Cu3Au-type Ni3Pt (211) surface by r2SCAN -> surface energy γ 2.22 J/m²
Sc4Ga2O in #139 by PBEsol -> bulk modulus K 94 GPa